Calculations on YMgPt (space group P$\bar{6}$2m) with r²SCAN yield a density ρ of 8.04 g cm⁻³, a ΔE vs. competing phases of -84 meV/atom, a cohesive energy E$_c$ of 4.85 eV/atom and an electronic DOS g(E$_F$) of 0.78 per eV per atom.
Calculations on Li$_{10}$Ni$_{27}$Sn$_3$O$_{40}$ (space group P1) with r²SCAN+U yield a density ρ of 6.00 g cm⁻³ and a ΔE vs. competing phases of 30 meV/atom.
With r²SCAN+rVV10, we obtain for Tl$_3$AsS$_3$ (space group R3c) a density ρ of 6.72 g cm⁻³, a ΔE vs. competing phases of 22 meV/atom and a cohesive energy E$_c$ of 3.14 eV/atom. In the lab, Tl3AsS3 (ellisite, R3m) shows a density of 7.18 g/cm³ (calculated from X-ray cell).
With GGA-PBE, we obtain for Ho$_3$Pt$_4$Si$_4$ (space group Immm) a density ρ of 11.82 g cm⁻³, a ΔE vs. competing phases of 45 meV/atom and an electronic DOS g(E$_F$) of 0.37 per eV per atom.
Calculations on La$_4$Pt$_3$ (space group I$\bar{4}$3d) with GGA-PBEsol yield a density ρ of 10.36 g cm⁻³ and an electronic DOS g(E$_F$) of 1.10 per eV per atom.
With r²SCAN+rVV10, we obtain for β-PtBr2 (space group R-3) a density ρ of 7.28 g cm⁻³, a ΔE vs. competing phases of 31 meV/atom and a cohesive energy E$_c$ of 3.29 eV/atom. Experimentally, PtBr2 (phase not stated) has a density of 6.65 g/cm³ (298 K) and a cohesive energy of 2.96 eV per atom (heats of formation).
Calculations on PrAu5Zn (space group I-4m2) with r²SCAN yield a density ρ of 14.60 g cm⁻³ and an electronic DOS g(E$_F$) of 0.35 per eV per atom.
With GGA-PBE, we obtain for Ba$_3$BeS$_4$ (space group I$\bar{4}$3m) a density ρ of 4.35 g cm⁻³, a ΔE vs. competing phases of 236 meV/atom and a cohesive energy E$_c$ of 4.33 eV/atom.
With r²SCAN, we obtain for TlMnFeSe$_3$ (space group C222$_1$) a density ρ of 5.72 g cm⁻³ and a cohesive energy E$_c$ of 3.52 eV/atom.
Calculations on B-Ta$_2$O$_5$ (space group C2/c) with GGA-PBE yield a density ρ of 8.46 g cm⁻³ and a cohesive energy E$_c$ of 7.38 eV/atom. As measured, Ta2O5 (phase not stated) has a density of 7.8 g/cm³. As measured, Ta2O5 (rhombic) has a cohesive energy of 7.1745 eV per atom (0 K).
With r²SCAN, we obtain for UPt$_2$Al$_2$ (space group Cmme) a density ρ of 12.17 g cm⁻³, a ΔE vs. competing phases of -1 meV/atom, a cohesive energy E$_c$ of 5.78 eV/atom and an electronic DOS g(E$_F$) of 0.65 per eV per atom.
Calculations on K2NaScSb2 (space group Ibam) with r²SCAN yield a density ρ of 3.09 g cm⁻³, a ΔE vs. competing phases of -53 meV/atom and a cohesive energy E$_c$ of 2.82 eV/atom.
Calculations on InTaO$_3$ (space group R$\bar{3}$) with r²SCAN+U yield a density ρ of 6.48 g cm⁻³ and a ΔE vs. competing phases of 68 meV/atom.
With r²SCAN+U, we obtain for ScCrV$_2$O$_6$ (space group P1) a density ρ of 4.69 g cm⁻³ and a ΔE vs. competing phases of 34 meV/atom.
Calculations on TaNi (space group Pm$\bar{3}$m) with r²SCAN yield a density ρ of 13.91 g cm⁻³, a cohesive energy E$_c$ of 6.35 eV/atom and an electronic DOS g(E$_F$) of 0.851 per eV per atom.
With r²SCAN, we obtain for SrNiPd$_4$As$_3$ (space group Cmcm) a density ρ of 8.31 g cm⁻³, a cohesive energy E$_c$ of 4.11 eV/atom and an electronic DOS g(E$_F$) of 0.38 per eV per atom.